Computed values

At the RPBE on r²SCAN geometries level, Ir at the Ni position in orthorhombic NiSi (No. 62) (rich limits set by the pure elements or spontaneous vacancies, ignoring other compounds) (remark: not checked against measurements) shows a defect formation energy of dissolved Ir, Ni-rich chemical potentials, bulk Ir reference of -0.50 eV and a defect formation energy of dissolved Ir, Si-rich chemical potentials, bulk Ir reference of -1.43 eV.
At the HSE06 on r²SCAN geometries level, an added Fe atom in organosilicate glass (SiCOH), methyl-to-silicon ratio 2:3 (charge 0, mean over cells' lowest sites) (remark: not checked against measurements; the glass is a bond-switching model) shows a solution energy relative to a free Fe atom of -0.70 eV.
At the r²SCAN+rVV10 on r²SCAN geometries level, a single interstitial Mo atom in a-Y2O3 (charge +2, Fermi level at mid-gap, mean over cells' lowest sites) (remark: not checked against measurements; a learned potential made the glass; an electronic state is unsure; the glass settled further in some cells) shows a solution energy with respect to elemental bulk Mo of 1.16 eV and a solution energy relative to a free Mo atom of -4.82 eV.
At the r²SCAN level, Mn at the C position in cubic ZrC (No. 225) (remark: not checked against measurements) shows a dissolution energy of Mn with bulk Mn and diamond as reference states of 5.76 eV.
According to r²SCAN, Li at the Hf position in hexagonal HfB2 (No. 191) (remark: not checked against measurements; may not be converged with the cell's size) has a dissolution energy of Li with elemental bulk Li and Hf as reference states of 2.56 eV.
At the RPBE on r²SCAN geometries level, Ge at the Al position in hexagonal V2AlC (No. 194) (remark: not checked against measurements) shows a dissolution energy of Ge with elemental bulk Ge and Al as reference states of 0.15 eV.
According to r²SCAN, P in an interstitial position in hexagonal Ti2AlC (No. 194) (most stable site, P next to 3 Al and 6 Ti, P taken from PH3 with release of H2) (remark: not checked against measurements) has an energy of solution ΔE_sol (ZPE not included) of -0.45 eV and a ZPE-corrected solution energy of -0.64 eV.
According to PBEsol on r²SCAN geometries, an extra Rh atom in amorphous La2O3 (charge +1, Fermi level at mid-gap, mean over cells' lowest sites) (remark: not checked against measurements; a learned potential made the glass; the glass settled further in some cells) has a solution energy with respect to elemental bulk Rh of 1.16 eV and a solution energy relative to a free Rh atom of -5.51 eV.
At the PBEsol on r²SCAN geometries level, Ca at the Al position in cubic AuAl2 (No. 225) (rich limits set by the pure elements or spontaneous vacancies, ignoring other compounds) (remark: not checked against measurements; may not be converged with the cell's size) shows a defect formation energy of dissolved Ca, Au-rich chemical potentials, bulk Ca reference of 0.08 eV and a defect formation energy of dissolved Ca, Al-rich chemical potentials, bulk Ca reference of 0.76 eV.
According to PBEsol on r²SCAN geometries, zirconium interstitial in hydrogenated SiCN glass, 39 at.% hydrogen (charge +2, Fermi level at mid-gap, mean over cells' lowest sites) (remark: not checked against measurements; the glass is a bond-switching model) has a solution energy with respect to elemental bulk Zr of 2.03 eV and a solution energy relative to a free Zr atom of -4.76 eV.
At the r²SCAN+rVV10 on r²SCAN geometries level, nickel interstitial in hydrogenated SiCN glass, 21 at.% hydrogen (charge +2, Fermi level at mid-gap, mean over cells' lowest sites) (remark: not checked against measurements; the glass is a bond-switching model; the guest binds to a flaw of the glass in some cells; the glass settled further in some cells) shows a solution energy with respect to elemental bulk Ni of 2.01 eV and a solution energy relative to a free Ni atom of -2.84 eV.
At the r²SCAN level, interstitial P in PtAl2 (Fm-3m) (most stable site, P takes a site of Pt and pushes that atom out, P next to 8 Al, host Pt displaced off the lattice sites, P taken from PH3 with release of H2) (remark: not checked against measurements; the lowest interstitial has a host atom off its site, which may take a high barrier to reach; in the undisturbed crystal it would dissolve less, bind to vacancies much more strongly and perhaps move faster) shows an energy of solution ΔE_sol (ZPE not included) of 0.07 eV and a ZPE-corrected solution energy of -0.13 eV.
At the r²SCAN+rVV10 on r²SCAN geometries level, a single interstitial In atom in a-HfO2 (charge 0, mean over cells' lowest sites) (remark: not checked against measurements; a learned potential made the glass; charge or spin leaves the guest in some cells) shows a solution energy with respect to elemental bulk In of 2.19 eV and a solution energy relative to a free In atom of -0.46 eV.
According to RPBE on r²SCAN geometries, Au on Al's site in Ni2Al3 (P-3m1) (the lowest of the inequivalent sites) (remark: not checked against measurements) has a dissolution energy of Au with elemental bulk Au and Al as reference states of 0.98 eV.
According to r²SCAN on r²SCAN+rVV10 geometries, one He atom in amorphous phase of Na2Si2O5 (at one cell's lowest site, centred 2.87 Å from the nearest atom of the undisturbed glass, closest contact He to Na 2.87 Å) (remark: not checked against measurements; a learned potential made the glass) has a ΔE_sol (free gas → dissolved state, negative if exothermic) of 0.00 eV.
According to HSE06 on r²SCAN geometries, an V atom dissolved interstitially in amorphous Si3N4 (charge 0, mean over cells' lowest sites) (remark: not checked against measurements; a learned potential made the glass; the guest binds to a flaw of the glass in some cells) has a solution energy relative to a free V atom of -3.89 eV.
According to PBEsol on r²SCAN geometries, an isolated Sc atom dissolved in sp²-bonded a-BN (charge +1, Fermi level at mid-gap, mean over cells' lowest sites) (remark: not checked against measurements; the glass is a bond-switching model; the guest binds to a flaw of the glass in some cells; an electronic state is unsure; the glass settled further in some cells) has a solution energy with respect to elemental bulk Sc of -3.77 eV and a solution energy relative to a free Sc atom of -8.30 eV.
At the r²SCAN level, a single interstitial P atom in a-Cu50Ta50 (relaxed from the largest voids, mean over sites) (remark: not checked against measurements; a learned potential made the glass) shows a solution energy with respect to elemental bulk P of -1.36 eV.
According to r²SCAN, In at the C position in trigonal Ta2C (No. 164) (rich limits set by the pure elements or spontaneous vacancies, ignoring other compounds) (remark: not checked against measurements) has a defect formation energy of dissolved In, Ta-rich chemical potentials, bulk In reference of 7.77 eV and a defect formation energy of dissolved In, C-rich chemical potentials, bulk In reference of 9.97 eV.
According to DD-PBE0 on r²SCAN geometries, an interstitial Sb in organosilicate glass (SiCOH) where methyl groups number one-third of the Si atoms (charge -1, Fermi level at mid-gap, mean over cells' lowest sites) (remark: not checked against measurements; the glass is a bond-switching model) has a solution energy relative to a free Sb atom of 2.23 eV.
According to r²SCAN, Nb on W's site in WN (Pm-3m) (rich limits set by the pure elements or spontaneous vacancies, ignoring other compounds) (remark: not checked against measurements) has a defect formation energy of dissolved Nb, W-rich chemical potentials, bulk Nb reference of -0.90 eV and a defect formation energy of dissolved Nb, N-rich chemical potentials, bulk Nb reference of -1.86 eV.
According to RPBE on r²SCAN geometries, Bi at the Ta position in hexagonal Ta5N6 (No. 193) (the lowest of the inequivalent sites) (remark: not checked against measurements) has a dissolution energy of Bi with elemental bulk Bi and Ta as reference states of 6.30 eV.
According to r²SCAN, an extra Sn atom in amorphous Cu50Zr50 (relaxed from the largest voids, mean over sites) (remark: not checked against measurements; a learned potential made the glass) has a solution energy with respect to elemental bulk Sn of -0.56 eV.
At the optB86b-vdW on r²SCAN geometries level, Rh at the Ti position in tetragonal Ti2N (No. 136) (remark: not checked against measurements) shows a dissolution energy of Rh with elemental bulk Rh and Ti as reference states of 2.04 eV.
According to RPBE on r²SCAN geometries, Re at the Al position in cubic ScAl (No. 221) (remark: not checked against measurements) has a dissolution energy of Re with elemental bulk Re and Al as reference states of -0.09 eV.
At the r²SCAN level, a single interstitial Mg atom in a-TiN (relaxed from the largest voids, mean over sites) (remark: not checked against measurements; a learned potential made the glass; an estimate, as the glass settled further at some sites) shows a solution energy with respect to elemental bulk Mg of 0.22 eV.
At the r²SCAN level, Ni interstitial in a-SiBCN with 8% H (charge +1, Fermi level at mid-gap, mean over cells' lowest sites) (remark: not checked against measurements; the glass is a bond-switching model; the guest binds to a flaw of the glass in some cells; charge or spin leaves the guest in some cells; the glass settled further in some cells) shows a solution energy with respect to elemental bulk Ni of 0.67 eV and a solution energy relative to a free Ni atom of -3.92 eV.
According to optB86b-vdW on r²SCAN geometries, Hf at the Ta position in tetragonal Ta4N5 (No. 87) (rich limits set by the pure elements or spontaneous vacancies, ignoring other compounds) (remark: not checked against measurements) has a defect formation energy of dissolved Hf, Ta-rich chemical potentials, bulk Hf reference of -1.28 eV and a defect formation energy of dissolved Hf, N-rich chemical potentials, bulk Hf reference of -3.83 eV.
According to PBEsol on r²SCAN geometries, an extra Ge atom in amorphous Si2N2O (charge +1, Fermi level at mid-gap, mean over cells' lowest sites) (remark: not checked against measurements; a learned potential made the glass; the guest binds to a flaw of the glass in some cells) has a solution energy with respect to elemental bulk Ge of 2.42 eV and a solution energy relative to a free Ge atom of -1.73 eV.
According to optB86b-vdW on r²SCAN geometries, Mn at the Nb position in tetragonal Nb4N3 (No. 139) (the lowest of the inequivalent sites, rich limits set by the pure elements or spontaneous vacancies, ignoring other compounds) (remark: not checked against measurements) has a defect formation energy of dissolved Mn, Nb-rich chemical potentials, bulk Mn reference of 1.82 eV and a defect formation energy of dissolved Mn, N-rich chemical potentials, bulk Mn reference of -0.19 eV.
According to PBEsol on r²SCAN geometries, Zn in an interstitial position in hexagonal MoC (No. 187) (remark: not checked against measurements) has a Zn defect formation energy (reference: elemental bulk Zn) of 6.63 eV.
According to PBEsol on rescaled r²SCAN geometries, C bound to the V vacancy in hexagonal VSi2 (No. 180) (C next to 4 Si and 1 V, including the vacancy's formation, C taken from CH4 with release of H2, removed V referred to the pure element) (remark: not checked against measurements) has an energy of solution ΔE_sol (ZPE not included) of 6.49 eV and a solution energy E_sol with r²SCAN ZPE of 5.95 eV.